Simulation summary

Calculations on Pdᵢ in cubic lanthanum sesquioxide (space group Ia-3) with DD-RSH-CAM (remark: the guest may have taken a host atom's site) yield a r_min(Pd–La), charge state q = -2 of 2.68 Å.